Simulation summary

compound  symmetry  system  functional  total spin magnetic moment of the cell [Bohr magnetons]  maximum local spin moment [Bohr magnetons]
GeSi5N8  I-4  oxygen-on-nitrogen substitution (O_N) (next to 1 Ge and 2 Si), 1 in 16  GGA-PBEsol  0.999  0.324